Task: estimate the HISS result for interstitial H in the near-interface region of the Al2O3/In0.5Ga0.5As(110) system (0.3 Å into the amorphous Al2O3 from interface 2, the lower (110) face of In0.5Ga0.5As against Al2O3, bonded to 1 As at charge +1, bonded to 1 As at charge -1) (remark: one site in one model; one charge is only metastable; includes a wider rearrangement of the stack; the same calculation in HSE06 missed its lab check).
Answer: transition level above valence band of In0.5Ga0.5As (0/-1) 1.21 eV

Task: estimate the HSE06 result for an In vacancy near the heterointerface of In0.5Ga0.5As grown pseudomorphically on InP(001) (0.8 Å into the InP from interface 1, at a site bonded to 2 As + 2 P) (remark: one site in one model; one charge is only metastable; the defect moves or rebonds away from this site; not converged with the cell's size; this method missed its lab check).
Answer: transition level above valence band of In0.5Ga0.5As (+1/-2) 0.53 eV, transition level below conduction band of In0.5Ga0.5As (+1/-2) -0.02 eV, transition level above valence band of InP (+1/-2) 0.99 eV and transition level below conduction band of InP (+1/-2) 0.33 eV

Q: What does TASK give for an As vacancy near the heterointerface of In0.5Al0.5As grown pseudomorphically on In0.5Ga0.5As(001) (6.6 Å into the In0.5Ga0.5As from interface 1, at a site bonded to 2 Ga + 2 In) (remark: one site in one model; one charge is only metastable; the same calculation in HSE06 missed its lab check)?
A: The transition level above valence band of In0.5Ga0.5As (+3/+2) is -0.27 eV, the transition level above valence band of In0.5Ga0.5As (+3/+1) is -0.52 eV and the transition level above valence band of In0.5Ga0.5As (+2/+1) is -0.78 eV.